DFT results

[r2SCAN] rhombohedral Al5GaSb6 [R3], neutral Sb-on-Ga antisite, relative to the pure elements, supercell of 48 atoms: defect formation enthalpy ΔH_f = 1.85 eV
[HSE06] La2CuZnSi2 [P-6m2], neutral La vacancy, 24-atom cell, from the pure elements (remark: doubtful: it includes the strain energy of another functional's geometry): defect formation enthalpy ΔH_f = 4.11 eV
[r2SCAN] orthorhombic Hf2MoSi2Ta [Pmc21], neutral Mo-on-Hf antisite (9-fold site), relative to the pure elements, supercell of 24 atoms: defect formation enthalpy ΔH_f = 1.95 eV
[r2SCAN+SOC] Hf5Nb3CN7 [Pm], neutral Nb vacancy (site 3 of 3), 32-atom cell, from the pure elements (remark: doubtful: it includes the strain energy of another functional's geometry): defect formation enthalpy ΔH_f = 0.29 eV
[r2SCAN] triclinic C3Hf2Mo2 [P-1], neutral interstitial Hf, relative to the pure elements, supercell of 35 atoms: defect formation enthalpy ΔH_f = 6.88 eV
[r2SCAN+D3(BJ)] Sc5Ag4Al [P4/mmm], neutral Sc-on-Ag antisite (14-fold site), 40-atom cell, from the pure elements (remark: doubtful: it includes the strain energy of another functional's geometry): defect formation enthalpy ΔH_f = 1.17 eV
[PET-OMat-S (machine-learned potential)] trigonal C4Si2Ti5W [P3m1], neutral Ti vacancy (site 5 of 5), relative to the pure elements, supercell of 48 atoms: defect formation enthalpy ΔH_f = 5.89 eV
[HSE06] YAg5 [F-43m], neutral Y-on-Ag antisite (6-fold site), 24-atom cell, Ag-rich (remark: doubtful: it includes the strain energy of another functional's geometry): defect formation enthalpy ΔH_f = 1.49 eV
[BEEF-vdW] monoclinic Cu3In2Pd4 [C2/m], neutral Cu-on-Pd antisite (next to 6 Cu, 3 In and 3 Pd), relative to the pure elements, supercell of 36 atoms (remark: doubtful: it includes the strain energy of another functional's geometry): defect formation enthalpy ΔH_f = 0.48 eV
[MS-B86bl] orthorhombic Ca3MgO4 [Pmmm], neutral interstitial Mg, relative to the pure elements, supercell of 32 atoms (remark: doubtful: it includes the strain energy of another functional's geometry): defect formation enthalpy ΔH_f = 5.87 eV
[r2SCAN+SOC] Nb4WMo5 [P4/mmm], neutral Nb-on-W antisite, 40-atom cell, from the pure elements (remark: doubtful: it includes the strain energy of another functional's geometry): defect formation enthalpy ΔH_f = -0.24 eV
[r2SCAN] tetragonal O4SiTi [P-421m], neutral interstitial O, relative to the pure elements, supercell of 48 atoms: defect formation enthalpy ΔH_f = 2.34 eV